Formula & Symmetry & System & Functional & Remark & Result \\
\hline
adsorbate-free amorphous Al2O3 & - & reaction MoO2Cl2 → MoO2Cl* + Cl* at a full inhibitor layer of (dimethylamino)trimethylsilane (bound by SiMe3(NMe2) → SiC4H12N* + CH3*; 0.9 per nm²), 1.11 nm² cell, gas at 10 Pa & transition-state theory on rev-vdW-DF2//r²SCAN+rVV10 & not checked against measurements; one patch of a glass that a learned potential made; the product can fall back, so it assumes a further step that takes 1 s; with estimated vibrations & log10 of the site-normalized net reaction rate in s⁻¹ at 250 °C, with competing channels neglected -5.9; log10 of the site-normalized net reaction rate in s⁻¹ at 400 °C, with competing channels neglected -7.9; log10 of the site-normalized net reaction rate in s⁻¹ at 550 °C, with competing channels neglected -9.2 \\
tetragonal B2Mo3 & P4/mbm & - & DFT (r2SCAN) & not checked against measurements & total Fermi surface area, summed over both spins 34.7 Å⁻²; average carrier speed at the Fermi level 6.04 ×10⁵ m/s; electronic density of states at the Fermi energy, N(E_F) 0.457 states/(eV atom) \\
amorphous InGaZnO4 (a-InGaZnO4) & - & O vacancy holding one H (charge 0; as H on metal; the missing O was bonded to 2 In, 1 Ga and 1 Zn; nearest metals Ga at 2.1 Å, In at 2.2 Å, Zn at 2.3 Å, In at 2.3 Å and Zn at 3.3 Å) & HSE06 on r²SCAN geometries & not checked against measurements; a learned potential made the glass; the structure isn't a minimum in HSE06; it may ionize in a larger cell; this form is never the stable one in HSE06 & RMS field spread σ_B of the whole In, Ga and H EPR hyperfine pattern about its center of gravity 725.7 mT; second-moment width √M_2 of the full In, Ga and H ESR hyperfine envelope omitting the nucleus with the largest share of M_2 12.5 mT; participation ratio P of the spin distribution (~170-atom cell, whole cell = 1) 0.026 \\
Si-covered Cu(111) surface (atomic Si adlayer) & - & 0.9 nm² cell & RPBE//rev-vdW-DF2 & lies above a mixture of thinner and denser layers in rev-vdW-DF2 & average formation energy per adsorbate at a coverage of 4.4 nm⁻², relative to gas-phase SiH4 and H2 0.10 eV; average formation energy per adsorbate at a coverage of 6.7 nm⁻², relative to gas-phase SiH4 and H2 0.08 eV; average formation energy per adsorbate at a coverage of 8.9 nm⁻², relative to gas-phase SiH4 and H2 0.01 eV; average formation energy per adsorbate at a coverage of 11.1 nm⁻², relative to gas-phase SiH4 and H2 -0.06 eV \\
aqueous conversion of [Hf(NO2)(OH)3(H2O)2] (distorted octahedral, singlet, ligand bound by 1 O) to [Hf(NO2)(OH)3(H2O)] (octahedral, singlet, ligand bound by 2 O) & - & balanced by liquid water; ligand, in any protonation state: nitrite & r²SCAN-D4/SMD//B3LYP-D4 with no outer waters & not checked against measurements & standard Gibbs energy change at 25 °C 8.3 kJ mol⁻¹ \\
scission of surface-bound CNH into surface-bound NH and a carbon adatom on Mo(321) & - & - & r²SCAN+rVV10//rev-vdW-DF2 & not checked against measurements & energy of reaction with all species adsorbed separately -0.87 eV \\
rock salt CTa & - & r2SCAN structure & r²SCAN + SOC & - & ρ₀λ figure of merit in the constant-mean-free-path approximation 7.01 ×10⁻¹⁶ Ω m² \\
wurtzite GaN with Sc on 25% of the cation sites, with the dopants filling whole columns along c & - & stress-free, Ga36Sc12N48 cell & DFT (r2SCAN) & - & unit-cell parameter a 3.274 Å; lattice constant c 5.205 Å \\